First-principles data

Cs1 Pa1 Se3 (Pm-3m)
functional: r2SCAN+rVV10
Debye mean of the sound speeds: 2.43 km/s
highest sound speed in any direction: 4.78 km/s
lowest sound speed in any direction: 1.78 km/s
acoustic impedance of a polycrystal: 24.5 MRayl
least lattice thermal conductivity at 300 K by Cahill's model: 0.44 W/(m K)